Calculated properties

Calculations on trigonal Ru1 Zn2 Zr3(10-10) surface (P-3m1) (film thickness 12.0 Å) with r2SCAN yield a work function of 3.8 eV.
Calculations on a sheet of Hf2SeTe3 (Pm) (2 layers) with vdW-DF3-opt2 yield a work function of 5.0 eV.
Calculations on D019 Ti3Sn(10-10) surface (P63/mmc) (film thickness 10.1 Å) with BEEF-vdW yield a work function of 4.4 eV.
With HSE06, we obtain for monoclinic Al3 Cu4 Ir3(100) surface (P2/m) (film thickness 22.5 Å) (remark: doubtful: the cells may differ in a second way, such as a distortion that only some of them made, so their differences needn't come from the stated change) a work function of 4.5 eV.
Calculations on the P_Te defect in a sheet of Ge1 In1 Te3 (4.17% P doping) with HSE06 yield a work function of 5.5 eV.
Calculations on hexagonal Pt3 Sn1(0001) surface (P63/mmc) (film thickness 9.2 Å) with TASK yield a work function of 4.9 eV.
Calculations on the (001) surface of Gd2CoAl4Ge2 (I4/mmm) (9.7 Å film) with vdW-DF2 yield a work function of 3.0 eV.
Calculations on orthorhombic B2 Co3 Mn1(110) surface (Fmm2) (film thickness 3.6 Å) with PBEsol yield a work function of 4.4 eV.
With MVS, we obtain for tetragonal Al2 Ti1 V1(100) surface (I4/mmm) (film thickness 11.6 Å) a work function of 4.3 eV.
With PBEsol, we obtain for the (11-20) surface of RuB (P-6m2) (7.1 Å film) a work function of 4.4 eV.
Calculations on a (110)-oriented film of Ga1 Ni1 Sc2 (film thickness ~9 Å, plane indexed on the ordered lattice, Co replacing the outermost Ni atoms) with PBEsol yield a work function of 3.8 eV.
With HISS, we obtain for the (010) surface of Zn2SnAs3 (Cc) (6.1 Å film) a work function of 6.0 eV.
With HSE06, we obtain for orthorhombic Ag1 Cu6(100) surface (Immm) (film thickness 5.3 Å) a work function of 4.3 eV.
With LDA, we obtain for tetragonal In4 Pd1(001) surface (P4/nbm) (film thickness 17.4 Å) a work function of 4.0 eV.
With HSE06, we obtain for monoclinic C1 N2 Zr8(010) surface (C2/m) (film thickness 7.7 Å) a work function of 3.0 eV.
Calculations on a (001)-oriented film of Sn1 Ti1 Zr1 (film thickness ~8 Å, plane indexed on the ordered lattice, Si replacing the outermost Sn atoms) with PBEsol+SOC yield a work function of 3.6 eV.
With r2SCAN, we obtain for tetragonal Ir1 Mo1(110) surface (P4/mmm) (film thickness 9.7 Å) a work function of 4.6 eV.
With vdW-DF-cx, we obtain for tetragonal La1 P1 Rh1(110) surface (I41md) (film thickness 7.2 Å) a work function of 3.6 eV.
With HSE06, we obtain for cubic Hg1 Yb1(110) surface (Pm-3m) (film thickness 10.4 Å) a work function of 3.3 eV.
With MS1, we obtain for a (10-10)-oriented film of Pt2 Ru1 Sc3 (t_film ≈ 12 Å, surface ∥ parent {211}_cubic) a work function of 3.5 eV.
With r2SCAN, we obtain for hexagonal ordered MnCoSi0.5Ge0.5(11-20) surface (P-6m2) (film thickness 4.0 Å) (remark: doubtful) a work function of 4.6 eV.
Calculations on the (001) surface of V2Rh3 (Immm) (6.9 Å film) with HSE06 (remark: doubtful) yield a work function of 3.8 eV.
With HSE06, we obtain for monoclinic As1 Pd3 Se1(100) surface (C2/m) (film thickness 15.3 Å) a work function of 4.9 eV.
With r2SCAN, we obtain for a neutral Si-on-Bi antisite in a sheet of SiBiTe3 (30-atom cell) a work function of 5.0 eV.